amorphous form of InGaZnO$_{4}$, Ga atom (bonded to 4 O; 3.62 Å from the defect) at interstitial H (charge -1; as H on metal; nearest metals In at 1.9 Å, In at 1.9 Å, Ga at 2.8 Å, Ga at 2.8 Å and Zn at 3.2 Å) by r2SCAN meta-GGA (remark: not checked against measurements; a learned potential made the glass; usually not the lowest form at this charge; includes a lasting rearrangement of the glass; without the cell's charged background, about 0.2 eV higher per unit of positive charge; with the core hole its sign may differ) -> initial-state Ga 1s binding-energy shift (relative to its element's mean in the defect-free film) -0.40 eV, initial-state Ga 1s binding-energy shift (relative to the same atom without the defect) -0.27 eV